Simulation summary

4H-silicon carbide, scandium–gallium complex (Sc_Si–Ga_Si), 4H polytype, charge -1, spin 1/2, on the hexagonal site of Si and the quasi-cubic site of Si, about Cs symmetry, nucleus: C with 3 Si at 1.84 to 1.85 Å and 1 Ga at 1.98 Å, 3.11 Å from the atom with the most spin, mean of 2 alike / r²SCAN on HSE06 geometries / spin density integrated over the atom's Voronoi cell 0.032 electrons
monoclinic hafnium oxide, vacancy–tungsten complex (Vac_Hf–W_Hf), charge -3, spin 1/2, about C1 symmetry, nucleus: Hf with 7 O at 1.92 to 2.32 Å, 3.98 Å from the atom with the most spin / DD-PBE0 on HSE06 geometries / spin density integrated over the atom's Voronoi cell 0.002 electrons